First-principles data

## slab model of the orthorhombic Pca21 Hf0.5Zr0.5O2 (101) surface (free-standing, 8 cation layers), polar axis c, Hf and Zr in alternate planes, with 4 H2O taken up on each face per 37 Å² cell
r²SCAN+rVV10 results
remark: not checked against measurements; it may have no barrier to the lower form; only metastable
mean Bader charge of the cations in cation layer 1 from the face the polarization points toward: 2.69 e
mean Bader charge of the cations in cation layer 2 from the face the polarization points toward: 2.67 e
mean Bader charge of the cations in cation layer 3 from the face the polarization points toward: 2.67 e
mean Bader charge of the cations in cation layer 4 from the face the polarization points toward: 2.67 e
mean Bader charge of the cations in cation layer 5 from the face the polarization points toward: 2.68 e
mean Bader charge of the cations in cation layer 6 from the face the polarization points toward: 2.67 e